* InGaZnO4 (amorphous, low density, 5.53 g/cm³), In atom (bonded to 6 O at 2.07 to 2.48 Å), defect-free, quenched sample 8: r2SCAN with semicore states (remark: such values missed their lab check, which had only other elements; a learned potential made the glass) nuclear quadrupole interaction constant C_Q(¹¹⁵In) -340 MHz